DFT results

| crystal | symmetry | theory | volume [A^3/atom] |
|---|---|---|---|
| CdAlSbSe | I2_12_12_1 | DFT-r2SCAN | 29.0 |